Simulation summary

wurtzite BeO in P63mc, +1.6% uniaxial strain along [0001], other dimensions held by PET-OMAD-S+D3(BJ) (machine-learned potential) → strain energy per atom 2.653 meV/atom, uniaxial stress (tension positive) 7.701 GPa
tetragonal HfZrO4 (HZO) in I-4m2, +3% shear strain between [110] and [001] by optB88-vdW → strain energy per atom 0.868 meV/atom, shear stress σ_s 0.651 GPa
hexagonal TaMo3S8 in P-6m2, +1.5% biaxial strain in the (0001) plane by PBE+D3(BJ) → strain energy per atom 5.817 meV/atom, mean in-plane normal stress in the tension-positive convention 3.810 GPa
rhombohedral In6AlSb7 in R3, -1.2% biaxial strain in the (0001) plane by PBE → strain energy per atom 2.631 meV/atom, mean in-plane normal stress in the tension-positive convention -1.021 GPa
4H-silicon carbide, -0.5% biaxial strain in the (0001) plane by PET-OMAD-S (machine-learned potential) → strain energy per atom 0.939 meV/atom, mean in-plane normal stress in the tension-positive convention -2.932 GPa
orthorhombic AuTe2I in Pmma, +1.5% biaxial strain in the (010) plane by PBE+D3(BJ) → strain energy per atom 2.688 meV/atom, mean in-plane normal stress in the tension-positive convention 0.932 GPa
trigonal SnPtS2Se2 in P3m1, -1.2% uniaxial strain along [1-100] by PBE+D3(BJ) → strain energy per atom 1.188 meV/atom, uniaxial stress (tension positive) -1.435 GPa
tetragonal InGa3Al2N6 in P-4m2, -1.5% biaxial strain in the (001) plane by PBE → strain energy per atom 4.012 meV/atom, mean in-plane normal stress in the tension-positive convention -3.646 GPa
orthorhombic Re3Fe3Pt2 in Amm2, -4.5% uniaxial strain along [001] by PET-OMat-S (machine-learned potential) → strain energy per atom 27.71 meV/atom, uniaxial stress (tension positive) -15.00 GPa
monoclinic SiO2 (silica) in Cc, +3.6% shear strain between [100] and [010] by PBEsol → strain energy per atom 1.261 meV/atom, shear stress σ_s 0.816 GPa
hexagonal Zr2NCl in P-6m2, +2.4% biaxial strain in the (0001) plane, other dimensions held by PET-OMat-S (machine-learned potential) → strain energy per atom 15.54 meV/atom, mean in-plane normal stress in the tension-positive convention 6.667 GPa
rhombohedral Ga4TeSe2S in R3m, +4.5% biaxial strain in the (0001) plane by PET-OMAD-S+D3(BJ) (machine-learned potential) → strain energy per atom 29.37 meV/atom, mean in-plane normal stress in the tension-positive convention 4.164 GPa